We ran optB88-vdW//rev-vdW-DF2 on the formation of CH3O* and H* from CH3OH* on the Ir(211) slab with Cp preadsorbed at a surface density of 1.6 nm⁻² (1.82 nm² cell) (remark: the same calculation in rev-vdW-DF2 missed its lab check on clean surfaces' barriers; any barrier to entering the layer is left out) and found that its transition-state level on the energy profile, with the gas-phase reactant as zero is -0.31 eV.
When on Rh(100), the step BH2OC(CH3)(CHC(CH3)(O))(a) → acac(a) + BH2(a) (acac: acetylacetonate) is calculated with rev-vdW-DF2 (remark: this method missed its lab check; further bonds break past the saddle), the transition-state level on the energy profile, with the gas-phase reactant as zero is -1.38 eV.
When the decomposition of surface-bound CH3CH2I to surface-bound C2H5 and I on Ru(0001) with 9.8 coadsorbed CO per nm² (1.02 nm² cell) is calculated with optB88-vdW//rev-vdW-DF2 (remark: the same calculation in rev-vdW-DF2 missed its lab check on clean surfaces' barriers; any barrier to entering the layer is left out), the transition-state level on the energy profile, with the gas-phase reactant as zero is -0.66 eV.
When the formation of CH2OH* and H* from CH3OH* on the Mo(321) slab with Cp preadsorbed at a surface density of 2.4 nm⁻² (1.67 nm² cell) is calculated with rev-vdW-DF2 (remark: this method missed its lab check on clean surfaces' barriers; the layer has a lower arrangement that the search missed; any barrier to entering the layer is left out), the transition-state level on the energy profile, with the gas-phase reactant as zero is 0.13 eV.
We ran rev-vdW-DF2 on SiH2Cl2* → SiH2Cl* + Cl*, Ni/Si-terminated NiSi(111), 1.9 Me-amd nm⁻² precoverage (1.54 nm² cell, Me-amd: N,N'-dimethylacetamidinate) (remark: this method missed its lab check on clean surfaces' barriers; the search may have missed a lower arrangement of the layer; getting through the layer probably has a higher barrier; an earlier saddle may be higher; the top lies below the separated reactants or products) and found that its transition-state level on the energy profile, with the gas-phase reactant as zero is -0.63 eV.
We ran RPBE//rev-vdW-DF2 on the reaction SiH3CH3* → SiH2CH3* + H* on Si-terminated C54-TiSi2(111) precovered with 10.3 CH3 per nm² (1.36 nm² cell) (remark: the layer has a lower arrangement that the search missed; the barrier may be too high, as the path starts above the reactants' lowest state; the surface itself rearranges; counts from the reactant's rearranged layer; may include a further rebuilding of the surface) and found that its transition-state level on the energy profile, with the gas-phase reactant as zero is 3.39 eV.
When the Si2Cl6* → 2 SiCl3* reaction on silicon-terminated Mo3Si(110) carrying a 3.0 nm⁻² PF3 precoverage (1.35 nm² cell) is calculated with r²SCAN+rVV10//rev-vdW-DF2 (remark: the same calculation in rev-vdW-DF2 missed its lab check on clean surfaces' barriers; the layer rearranges into a higher form than its reference, and a lower one may exist; any barrier to entering the layer is left out; only an estimate, as no saddle converged), the transition-state level on the energy profile, with the gas-phase reactant as zero is 0.32 eV.